Crystal & Space group & Theory & Result \\
\hline
NbSbO5 & C2/c & HSE06 & calculated least direct gap 4.25 eV \\
SrZn2N2 & P-3m1 & r²SCAN & lattice thermal conductivity in its best direction at 300 K by the Boltzmann equation in r2SCAN 8.93 W/(m K) \\